First-principles data

1. H₃O⁺-assisted cleavage of the Si–N bond of SiF₃-NHSi(OH)₃ (a Si3N4 model cluster) by HF in water, associative route in 1 M pre-associated etchant with 3 extra explicit solvent waters: ωB97M-V/SMD//B3LYP-D4 (remark: this method missed its lab check) free energy of adduct intermediate IM3 with respect to the isolated reactants at 25 °C -32.5 kJ mol⁻¹, ΔG(TS4) vs. separated reactants (Si-N breaks, H transfer, 25 °C) 6.1 kJ mol⁻¹, Gibbs energy ΔG of the post-reactive complex relative to the reactants at infinite separation (25 °C) -50.4 kJ mol⁻¹
2. H₃PO₄-aided reaction of Si(NHSiH₃)₂(NH₂)-NH₂ (SiN cluster model) with liquid water to break the Si-N bond, 3 additional explicit water molecules, 1 M etchant, associative mechanism: PBE0-D3(BJ)/SMD//B3LYP-D4 (remark: this method missed its lab check) free energy of adduct intermediate IM3 with respect to the isolated reactants at 25 °C -17.8 kJ mol⁻¹, G_rel of the 4th TS (H transfer, 25 °C, zero at separated reactants) -25.5 kJ mol⁻¹, free energy of the adduct INT4 relative to the isolated reactants at 25 °C -35.0 kJ mol⁻¹, Gibbs energy change from the separated reactants to the fifth transition state (Si–O bond rupture) at 25 °C -3.5 kJ mol⁻¹, ΔG of the fifth intermediate (adduct) vs. separated reactants at 25 °C -51.4 kJ mol⁻¹, ΔG(TS6, Si–N cleavage) vs. separated reactants at 25 °C -18.9 kJ mol⁻¹
3. Sn-O bond breaking (Sn-oxo resist model cluster: Sn(CH₃)(OH)₂-OSn(OH)₂CH₃, reagent: HF, solvent: water), 3 extra explicit H2O, [etchant] = 1 M, incoming ligand coordinates to the metal first: r²SCAN-D4/SMD//B3LYP-D4 (remark: this method missed its lab check; includes the metal's uptake of water; the metal may hold too few waters; forms with a further bridge, which can be much lower, were left out) G(INT3) − G(separated reactants) at 25 °C with the bond intact and a new non-water group bound to the metal -26.0 kJ mol⁻¹, Gibbs energy ΔG of the post-reactive complex relative to the reactants at infinite separation (25 °C) -30.7 kJ mol⁻¹
4. the aqueous cleavage of the Si-N bond of SiF3-N(SiH3)2 (a cluster model of silicon nitride) by NH2OH (by its O), 3 further explicit waters, etchant at 1 mol/L, associative path: ωB97M-V/SMD//B3LYP-D4 (remark: this method missed its lab check) free energy of adduct intermediate IM3 with respect to the isolated reactants at 25 °C 13.2 kJ mol⁻¹, G_rel of the 4th TS (Si–N bond-breaking step, 25 °C, separated reactants as reference) 22.4 kJ mol⁻¹, Gibbs energy ΔG of the post-reactive complex relative to the reactants at infinite separation (25 °C) -37.5 kJ mol⁻¹
5. Si–Si bond scission by HF₂⁻ in water for the silicon model cluster SiH₂(OH)–Si(OH)₃, 3 additional explicit water molecules, 1 M etchant, associative mechanism: ωB97M-V/C-PCM//B3LYP-D4 (remark: this method missed its lab check) ΔG(isolated reactants → IM3) at 25 °C (bond broken and new group on the center in IM3) 48.0 kJ mol⁻¹, Gibbs energy of the fourth intermediate relative to the separated reactants (with the bond broken and a new group on the center, 25 °C) 44.8 kJ/mol, ΔG(TS5) vs. separated reactants (2 H transfers, 25 °C) 58.8 kJ mol⁻¹, Gibbs energy ΔG of the post-reactive complex relative to the reactants at infinite separation (25 °C) -150.4 kJ mol⁻¹
6. aqueous cleavage of the Hf-O bond of Hf(OH)3-OZr(OH)3 (a cluster model of doped or mixed HfO2) by H3PO4, 3 extra explicit H2O, [etchant] = 1 M, incoming ligand coordinates to the metal first: ωB97M-V/C-PCM//B3LYP-D4 (remark: this method missed its lab check; includes the metal's uptake of water; the metal may hold too few waters; forms with a further bridge, which can be much lower, were left out) G(INT3) − G(separated reactants) at 25 °C with the bond intact and a new non-water group bound to the metal -181.7 kJ mol⁻¹, Gibbs energy of the fourth intermediate relative to the separated reactants (with the bond whole and a new group other than water on the metal, 25 °C) -130.1 kJ/mol, Gibbs energy ΔG of the post-reactive complex relative to the reactants at infinite separation (25 °C) -49.6 kJ mol⁻¹
7. H₃O⁺-mediated Si–O bond hydrolysis in SiF₃–OSi(OH)₃ (SiO₂ cluster model) in aqueous solution, 3 additional explicit water molecules, 1 M etchant, associative mechanism: ωB97M-V/SMD//B3LYP-D4 (remark: this method missed its lab check; probably too high, as the hydronium must stay beside the bond) free energy of adduct intermediate IM3 with respect to the isolated reactants at 25 °C 59.9 kJ mol⁻¹, G_rel of the 4th TS (Si–O bond-breaking step, 25 °C, separated reactants as reference) 66.4 kJ mol⁻¹, Gibbs energy ΔG of the post-reactive complex relative to the reactants at infinite separation (25 °C) 49.6 kJ mol⁻¹
8. Si-O cleavage by aqueous HF/CH3COOH in a SiF₃-OSi(OH)₃ cluster representing SiO₂, associative route in 1 M pre-associated etchant with 3 extra explicit solvent waters: r²SCAN-D4/SMD//B3LYP-D4 (remark: this method missed its lab check) free energy of adduct intermediate IM3 with respect to the isolated reactants at 25 °C -0.5 kJ mol⁻¹, G_rel of the 4th TS (Si–O bond-breaking step, 25 °C, separated reactants as reference) 10.1 kJ mol⁻¹, Gibbs energy ΔG of the post-reactive complex relative to the reactants at infinite separation (25 °C) 0.3 kJ mol⁻¹
9. the aqueous oxidation of the Ge-Si bond of Ge(OH)3-SiH3 (a cluster model of SiGe) by HO2⁻, 3 further explicit waters, etchant at 1 mol/L, multistep oxidation: r²SCAN-D4/SMD//B3LYP-D4 (remark: this method missed its lab check) Gibbs energy of the third intermediate relative to the separated reactants (with the bond broken and nothing in its place, 25 °C) -36.4 kJ/mol, ΔG(TS4) vs. separated reactants (Si-O breaks, H transfer, 25 °C) -32.3 kJ mol⁻¹, Gibbs energy of the fourth intermediate relative to the separated reactants (with the bond broken and nothing in its place, 25 °C) -69.3 kJ/mol, Gibbs energy of the fifth transition state relative to the separated reactants (Ge-O forms, O-O breaks and 2 H transfers, 25 °C) -28.1 kJ/mol, Gibbs energy ΔG of the post-reactive complex relative to the reactants at infinite separation (25 °C) -447.5 kJ mol⁻¹
10. acid-hydrolytic rupture of the Si–N linkage of Si(NH₂)₃-NHSiH₃ (a molecular model of silicon nitride) by H₃O⁺ in aqueous media, 3 additional explicit water molecules, 1 M etchant, associative mechanism: DLPNO-CCSD(T)/CBS//B3LYP-D4 plus ωB97M-V/SMD solvation (remark: this method missed its lab check) free energy of adduct intermediate IM3 with respect to the isolated reactants at 25 °C -20.8 kJ mol⁻¹, Gibbs free energy of the fourth transition state (3 H transfers) relative to the separated reactants at 25 °C -5.0 kJ mol⁻¹, free energy of the adduct INT4 relative to the isolated reactants at 25 °C -95.8 kJ mol⁻¹, ΔG of the fifth intermediate (adduct) vs. separated reactants at 25 °C -44.7 kJ mol⁻¹, Gibbs energy of the sixth transition state relative to the separated reactants (H transfer, 25 °C) -42.2 kJ/mol, G_rel of intermediate 6 (adduct, 25 °C, zero at isolated reactants) -62.0 kJ mol⁻¹
11. aqueous Si(OH)₂F-OSiH₃ + NH₃ reaction (Si–O cleavage, SiO₂ cluster model), 3 additional explicit water molecules, 1 M etchant, associative mechanism: PBE0-D3(BJ)/SMD//B3LYP-D4 (remark: this method missed its lab check) free energy of adduct intermediate IM3 with respect to the isolated reactants at 25 °C 84.5 kJ mol⁻¹, G_rel of the 4th TS (Si–O bond-breaking step, 25 °C, separated reactants as reference) 90.2 kJ mol⁻¹, Gibbs energy ΔG of the post-reactive complex relative to the reactants at infinite separation (25 °C) 28.6 kJ mol⁻¹
12. attack of H₃PO₄(aq) that breaks the Si–N bond of Si(NH₂)₃-NHSiH₃ (a cluster representing silicon nitride), 3 additional explicit water molecules, 1 M etchant, associative mechanism: ωB97M-V/SMD//B3LYP-D4 (remark: this method missed its lab check) free energy of adduct intermediate IM3 with respect to the isolated reactants at 25 °C -27.1 kJ mol⁻¹, Gibbs free energy of the fourth transition state (2 H transfers) relative to the separated reactants at 25 °C -13.7 kJ mol⁻¹, free energy of the adduct INT4 relative to the isolated reactants at 25 °C -46.8 kJ mol⁻¹, Gibbs energy change from the separated reactants to the fifth transition state (Si–N bond rupture) at 25 °C -25.9 kJ mol⁻¹, Gibbs energy ΔG of the post-reactive complex relative to the reactants at infinite separation (25 °C) -94.6 kJ mol⁻¹
13. acid-hydrolytic rupture of the Si–N linkage of Si(NH₂)₂F-NHSiH₃ (a molecular model of silicon nitride) by H₃O⁺ in aqueous media, 2 additional explicit water molecules, 1 M etchant, associative mechanism: r²SCAN-D4/SMD//B3LYP-D4 (remark: this method missed its lab check) free energy of adduct intermediate IM3 with respect to the isolated reactants at 25 °C -63.4 kJ mol⁻¹, Gibbs free energy of the fourth transition state (2 H transfers) relative to the separated reactants at 25 °C -52.8 kJ mol⁻¹, free energy of the adduct INT4 relative to the isolated reactants at 25 °C -108.4 kJ mol⁻¹, Gibbs energy change from the separated reactants to the fifth transition state (Si–N bond rupture) at 25 °C -92.5 kJ mol⁻¹, Gibbs energy ΔG of the post-reactive complex relative to the reactants at infinite separation (25 °C) -125.8 kJ mol⁻¹
14. aqueous cleavage of the Sn-O bond of Sn(OH)3-OGa(OH)2(H2O) (a cluster model of an oxide of In, Ga, Zn or Sn, such as IGZO or ITO) by H2O2 (keeping its O-O bond), 3 extra explicit H2O, [etchant] = 1 M, incoming ligand coordinates to the metal first: PBE0-D3(BJ)/SMD//B3LYP-D4 (remark: this method missed its lab check; includes the metal's uptake of water; the metal may hold too few waters; forms with a further bridge, which can be much lower, were left out) G(INT3) − G(separated reactants) at 25 °C with the bond intact and a new non-water group bound to the metal -14.7 kJ mol⁻¹, G_rel of the 4th TS (Sn–O bond-breaking step, 25 °C, separated reactants as reference) -16.0 kJ mol⁻¹, Gibbs energy ΔG of the post-reactive complex relative to the reactants at infinite separation (25 °C) -26.0 kJ mol⁻¹
15. H₃O⁺-mediated hydrolysis of the Si–O bond of the SiO_xN_y model cluster Si(NHSiH₃)₂(OH)-OSiH₃ in water, 3 additional explicit water molecules, 1 M etchant, associative mechanism: ωB97M-V/SMD//B3LYP-D4 (remark: this method missed its lab check) free energy of adduct intermediate IM3 with respect to the isolated reactants at 25 °C 29.7 kJ mol⁻¹, Gibbs free energy of the fourth transition state (2 H transfers) relative to the separated reactants at 25 °C 52.1 kJ mol⁻¹, free energy of the adduct INT4 relative to the isolated reactants at 25 °C 44.6 kJ mol⁻¹, Gibbs energy change from the separated reactants to the fifth transition state (Si–O bond rupture) at 25 °C 54.2 kJ mol⁻¹, Gibbs energy ΔG of the post-reactive complex relative to the reactants at infinite separation (25 °C) 11.3 kJ mol⁻¹
16. aqueous reaction Al(OH)₂(H₂O)-OSi(OH)₃ + H₃PO₄ (Al–O cleavage, Al silicate cluster model), 3 extra explicit H2O, [etchant] = 1 M, incoming ligand coordinates to the metal first: ωB97M-V/C-PCM//B3LYP-D4 (remark: this method missed its lab check; includes the metal's uptake of water; the metal may hold too few waters; forms with a further bridge, which can be much lower, were left out) G(INT3) − G(separated reactants) at 25 °C with the bond intact and a new non-water group bound to the metal -21.5 kJ mol⁻¹, G_rel of the 4th TS (Al–O bond-breaking step, 25 °C, separated reactants as reference) -4.1 kJ mol⁻¹, Gibbs energy ΔG of the post-reactive complex relative to the reactants at infinite separation (25 °C) -36.0 kJ mol⁻¹
17. H₃PO₄-aided reaction of Si(NH₂)(OH)₂-NHSiH₃ (SiN cluster model) with liquid water to break the Si-N bond, 3 additional explicit water molecules, 1 M etchant, associative mechanism: ωB97M-V/SMD//B3LYP-D4 (remark: this method missed its lab check) free energy of adduct intermediate IM3 with respect to the isolated reactants at 25 °C -25.3 kJ mol⁻¹, G_rel of the 4th TS (Si–N bond-breaking step, 25 °C, separated reactants as reference) -7.4 kJ mol⁻¹, Gibbs energy ΔG of the post-reactive complex relative to the reactants at infinite separation (25 °C) -49.3 kJ mol⁻¹
18. NH₂O⁻-mediated Si–N bond breaking in the Si(OH)₃-NH₂ cluster model of silicon nitride in water, 3 additional explicit water molecules, 1 M etchant, associative mechanism: ωB97M-V/C-PCM//B3LYP-D4 (remark: this method missed its lab check) free energy of adduct intermediate IM3 with respect to the isolated reactants at 25 °C -12.1 kJ mol⁻¹, G_rel of the 4th TS (Si–N bond-breaking step, 25 °C, separated reactants as reference) -11.7 kJ mol⁻¹, Gibbs energy ΔG of the post-reactive complex relative to the reactants at infinite separation (25 °C) -56.6 kJ mol⁻¹
19. the aqueous cleavage of the Si-Si bond of SiHF2-SiH3 (a cluster model of silicon) by F⁻, 3 further explicit waters, etchant at 1 mol/L, associative path: DLPNO-CCSD(T)/CBS//B3LYP-D4 plus ωB97M-V/SMD solvation (remark: this method missed its lab check) ΔG(isolated reactants → IM3) at 25 °C (bond broken and new group on the center in IM3) 38.1 kJ mol⁻¹, Gibbs energy ΔG of the post-reactive complex relative to the reactants at infinite separation (25 °C) -128.8 kJ mol⁻¹
20. aqueous-phase, H₂PO₄⁻-mediated Si–N hydrolysis of the SiN_x cluster model SiF₃-NHSiH₃, 3 additional explicit water molecules, 1 M etchant, associative mechanism: PBE0-D3(BJ)/SMD//B3LYP-D4 (remark: this method missed its lab check) free energy of adduct intermediate IM3 with respect to the isolated reactants at 25 °C -27.2 kJ mol⁻¹, free energy of the adduct INT4 relative to the isolated reactants at 25 °C -36.7 kJ mol⁻¹, Gibbs energy change from the separated reactants to the fifth transition state (Si–O bond rupture) at 25 °C 6.8 kJ mol⁻¹, ΔG of the fifth intermediate (adduct) vs. separated reactants at 25 °C -17.7 kJ mol⁻¹, Gibbs energy of the sixth transition state relative to the separated reactants (Si-O forms, 25 °C) 3.8 kJ/mol, G_rel of intermediate 6 (adduct, 25 °C, zero at isolated reactants) -21.5 kJ mol⁻¹
21. attack of H₂SO₄(aq) that breaks the Si–N bond of Si(NH₂)₂(OH)-NHSiH₃ (a cluster representing silicon nitride), associative route in 1 M pre-associated etchant with 3 extra explicit solvent waters: ωB97M-V/C-PCM//B3LYP-D4 (remark: this method missed its lab check) free energy of adduct intermediate IM3 with respect to the isolated reactants at 25 °C -92.9 kJ mol⁻¹, free energy of the adduct INT4 relative to the isolated reactants at 25 °C -68.9 kJ mol⁻¹, Gibbs energy of the fifth transition state relative to the separated reactants (Si-O forms, 25 °C) -47.9 kJ/mol, ΔG of the fifth intermediate (adduct) vs. separated reactants at 25 °C -109.2 kJ mol⁻¹, ΔG(TS6, Si–N cleavage) vs. separated reactants at 25 °C -90.1 kJ mol⁻¹, Gibbs energy ΔG of the post-reactive complex relative to the reactants at infinite separation (25 °C) -121.7 kJ mol⁻¹
22. aqueous Si(NH₂)₂(OH)-OSiH₃ + HF + H₃O⁺ reaction (Si–O cleavage, silicon oxynitride cluster model), associative route in 1 M pre-associated etchant with 3 extra explicit solvent waters: r²SCAN-D4/SMD//B3LYP-D4 (remark: this method missed its lab check) free energy of adduct intermediate IM3 with respect to the isolated reactants at 25 °C -109.3 kJ mol⁻¹, free energy of the adduct INT4 relative to the isolated reactants at 25 °C -87.5 kJ mol⁻¹, ΔG of the fifth intermediate (adduct) vs. separated reactants at 25 °C -86.2 kJ mol⁻¹, ΔG(TS6, Si–O cleavage) vs. separated reactants at 25 °C -74.3 kJ mol⁻¹, Gibbs energy ΔG of the post-reactive complex relative to the reactants at infinite separation (25 °C) -102.2 kJ mol⁻¹
23. HF₂⁻-mediated Hf–O bond scission in the HfO₂ model cluster Hf(OH)₃-OHf(OH)₃ in water, 2 extra explicit H2O, [etchant] = 1 M, incoming ligand coordinates to the metal first: LC-ωPBE-D3(BJ)/SMD//B3LYP-D4 (remark: this method missed its lab check; includes the metal's uptake of water; the metal may hold too few waters; forms with a further bridge, which can be much lower, were left out) G(INT3) − G(separated reactants) at 25 °C with the bond intact and a new non-water group bound to the metal -170.8 kJ mol⁻¹, G_rel of the 4th TS (Hf–O bond-breaking step, 25 °C, separated reactants as reference) -106.5 kJ mol⁻¹, Gibbs energy ΔG of the post-reactive complex relative to the reactants at infinite separation (25 °C) -122.5 kJ mol⁻¹
24. attack of H₃PO₄(aq) that breaks the Si–N bond of Si(OH)₃-NHSiF₃ (a cluster representing silicon nitride), 3 additional explicit water molecules, 1 M etchant, associative mechanism: r²SCAN-D4/SMD//B3LYP-D4 (remark: this method missed its lab check) free energy of adduct intermediate IM3 with respect to the isolated reactants at 25 °C 51.3 kJ mol⁻¹, Gibbs energy of the fourth transition state relative to the separated reactants (Si-N breaks and 2 H transfers, 25 °C) 52.4 kJ/mol, Gibbs energy ΔG of the post-reactive complex relative to the reactants at infinite separation (25 °C) -20.5 kJ mol⁻¹